Crystal	Space group	Theory	Energy cost of moving an electron between two ions divided by the hopping broadening of its orbitals	U/W (cRPA, frontier d bands)	Constrained-RPA on-site interaction U for the frontier d manifold [eV]
perovskite CuSeO3	Pnma	constrained RPA (on PBEsol's bands without spin)	3.15	2.14	1.6